DFT results

Crystal  Method  Remark  Thermodynamic threshold (T = 0 K) [eV]
electron-impact fragmentation of MnOBr2 gas into the cation MnBr2⁺ and the atomic anion O⁻  PBE0-D3(BJ)//ωB97X-D3(BJ)  not checked against measurements  11.07
gas-phase dissociative ionization e⁻ + Ga(MeCp) → Ga⁺ + MeCp + 2 e⁻  PBE0-D3(BJ)//ωB97X-D3(BJ)  not checked against measurements  9.52
gas-phase dissociative electron attachment e⁻ + InMe2(vinyl) → InMe2 + C2H3⁻  CCSD(T)//ωB97X-D3(BJ)  not checked against measurements  2.44
gas-phase ion-pair formation e⁻ + phenol → C6H5O⁺ (SMILES Oc1[c]cccc1) + H⁻ + e⁻  ωB97M-V//ωB97X-D3(BJ)  not checked against measurements  12.48
gas-phase ion-pair formation e⁻ + Ti(OMe) → Ti⁺ + OCH3⁻ + e⁻  r2SCAN-D4//ωB97X-D3(BJ)  not checked against measurements; a ground state's spin is unsure  9.25
the gas-phase dissociative ionization e⁻ + Mo(NtBu)2 → Mo(NtBu)⁺ + NtBu + 2 e⁻  PBE0-D3(BJ)//ωB97X-D3(BJ)  not checked against measurements; a ground state's spin is unsure  10.45
gas-phase ion-pair formation e⁻ + Hf(NMe2)3(NEtMe) → Hf(NMe2)2(NEtMe)⁺ + NMe2⁻ + e⁻  B2GP-PLYP-D3(BJ)//ωB97X-D3(BJ)  not checked against measurements  8.88
the gas-phase dissociative electron attachment e⁻ + YBr3 → YBr2 + Br⁻  r2SCAN-D4//ωB97X-D3(BJ)  not checked against measurements  1.39
gas-phase dissociative electron attachment e⁻ + BMe2(CH2tBu) → BMe2 + CH2tBu⁻  B2GP-PLYP-D3(BJ)//ωB97X-D3(BJ)  not checked against measurements  4.12
gas-phase dissociative ionization e⁻ + ZnCl2(OMe2) → ZnCl(OMe2) + Cl⁺ + 2 e⁻  B2GP-PLYP-D3(BJ)//ωB97X-D3(BJ)  not checked against measurements  17.48
ion-pair process e⁻ + SiH2(NSi2H6)(g) → SiH2⁻(g) + NSi2H6⁺(g, rearranged) + e⁻  r2SCAN-D4//ωB97X-D3(BJ)  not checked against measurements  8.47
gas-phase dissociative electron attachment e⁻ + RhCp(CO) → Rh(CO) + Cp⁻  CCSD(T)//ωB97X-D3(BJ)  not checked against measurements; some of this molecule's thresholds have a large triples correction; a ground state's spin is unsure  1.41
the gas-phase dissociative ionization e⁻ + Si(OMe) → Si + OCH3⁺ (rearranged) + 2 e⁻  r2SCAN-D4//ωB97X-D3(BJ)  not checked against measurements  11.81
the gas-phase dissociative electron attachment e⁻ + PH2(OMe) → PH(OMe)⁻ + H  B2GP-PLYP-D3(BJ)//ωB97X-D3(BJ)  not checked against measurements  2.48
gas-phase electron-impact dissociative ionization e + InF3 → InF2⁺ + F + 2e  r2SCAN-D4//ωB97X-D3(BJ)  not checked against measurements  13.37
gas-phase dissociative ionization e⁻ + SeH(SMe) → SeH + SMe⁺ + 2 e⁻  ωB97M-V//ωB97X-D3(BJ)  not checked against measurements  11.49